Formula  System  Functional  Remark  F 1s BE (vs. E_vac of the adsorbate-free surface, one-point calibration to experiment) [eV]
(001) facet of monoclinic-phase HfO2, fluorinated to 7.6 bridging F per nm²  surface F atom (bonded to 2 Hf, and to Hf of the adsorbate; 0.1 Å above the adsorbate-free surface's top heavy atom) beside intact adsorbed HfCl4, surface concentration Γ = 0.95 nm⁻²  r2SCAN ΔSCF on r2SCAN+rVV10 geometries  its lab check passed, but had no case like this; one of several forms of this termination; the surface is metastable, as it has a lower form  691.23